Computed values

Q: What does rev-vdW-DF2 give for CH3N on Mo(110)?
A: The net Bader charge on the adsorbate is -0.88 e, the work function change on adsorption (one adsorbate per 1.12 nm²) is -0.31 eV and the highest harmonic wavenumber of the adsorbate is 2974 cm-1.

Q: What does r2SCAN+rVV10 give for the WCl5/monoclinic ZrO2(-111) adsorption system, bare surface (non-dissociative adsorption, θ = 0.75 nm⁻²) (remark: at best metastable, as a reacted form is lower in r2SCAN+rVV10)?
A: The net Bader charge on the adsorbate is -0.37 e, the vacuum level shift on adsorption is 0.85 eV and the magnitude of the adsorbate's Hirshfeld spin moment is 1.01 μB.